Simulation summary

H2 adsorbed on Ru(10-15) precovered with 3.0 tmm per nm², 1.35 nm² cell, tmm: trimethylenemethane
functional: rev-vdW-DF2
remark: the search may have missed a lower arrangement of the layer
nearest surface Ru distance from adsorbate H: 1.73 Å
d_H–H of the adsorbed species: 0.93 Å

Al(CH3)3Cl adsorbed on the Al/Ru-terminated RuAl(110) surface
functional: rev-vdW-DF2
remark: some starts fell apart, so it may be short-lived
nearest surface Ru distance from adsorbate H: 1.94 Å
nearest surface Ru distance from adsorbate Cl: 2.60 Å
nearest surface Al distance from adsorbate Cl: 2.67 Å
longest aluminum-carbon bond length in the adsorbate: 2.00 Å
intramolecular C–H bond length of the adsorbed species: 1.15 Å
intramolecular Al–Cl bond length of the adsorbed species: 2.56 Å